Computed values

When the reaction Si-CH3 + H2S → Si-SH + CH4 of one molecule with one Si-CH3 bond in methylated silica glass (SiCOH) with three Si atoms for every two methyl groups (simulation cell Si27C18O45H54) (once the molecule has reacted with one 1.85 Å bond taken as typical, where the attacked silicon was bonded to 3 O and 1 C and the departing carbon to 3 H and 1 Si, making angles of 108°, 112° and 113° with the bond) is calculated with r2SCAN+rVV10 (remark: the glass is a bond-switching model), the Si(attacked)–S(molecule) distance is 2.12 Å.